PBEsol predicts that LaPdAuGe₂ [P4/nmm, #129] has a compression modulus of 116 GPa. PBEsol gives a (010)-oriented surface of Au₄Cu₅Zn [C2/m, #12] (5.8 Å film) a surface formation energy of 1.45 J/m2. PET-OMat-S (machine-learned potential) gives Ca₂AgGaSe₄ [I-42m, #121] a modulus of rigidity (Hill average) of 6.77 GPa, an isotropic Young's modulus in the Voigt–Reuss–Hill (VRH) scheme of 19.18 GPa, a c11 of 44.86 GPa, a c12 of 35.38 GPa, a c13 of 33.88 GPa and a c33 of 48.46 GPa. HSE06 predicts that a (010) slab of PdZn₅ (about 12 Å thick) has a computed bandgap energy of 0.00 eV. r2SCAN gives SmPdP [P6₃/mmc, #194] a density of states within about 0.2 eV of the Fermi energy of 1.503 states/eV per atom, a spin polarization near the Fermi level of 87.46 % and a largest local magnetic moment (spin contribution) of 5.460 μB. PBEsol+SOC predicts that a Co_Ag center in Ag₂CdSnS₃Se [Cm, #8] (1 in 8) (remark: doubtful: the moment doesn't fit the electron count, so bands are partly filled on this k-mesh) has a M_tot per cell of 2.164 μB, a largest local magnetic moment (spin contribution) of 1.856 μB and a largest orbital moment magnitude on any atom of 0.164 μB. HISS predicts that a (11-20)-oriented surface of RbScTe₂ [R-3m, #166] (10.6 Å film) has a conduction band minimum below the vacuum level of 2.61 eV. rev-vdW-DF2 predicts that a (010)-oriented surface of Zr₂ZnSi [Amm2, #38] (3.8 Å film) has a computed bandgap energy of 0.00 eV. HSE06 predicts that a (100)-oriented surface of La₂AgSn₂ [P4/mbm, #127] (7.6 Å film) has a computed bandgap energy of 0.00 eV. HSE06 predicts that a (010) slab of NbW₂Mo (about 9 Å thick (on the ordered crystal's own axes), with Ta for the outermost Mo) has a computed bandgap energy of 0.00 eV. r²SCAN+SOC gives a Si_P center in Ga₄NPAs₂ [Pmm2, #25] (1 in 4) a density of states within about 0.4 eV of the Fermi energy of 0.148 states/eV per atom. PBEsol predicts that a V_In× center (site 1 of 3) in PdIn₆ [P4/mmm, #123] (28-atom cell) has a density of states within about 0.4 eV of the Fermi energy of 0.458 states/eV per atom.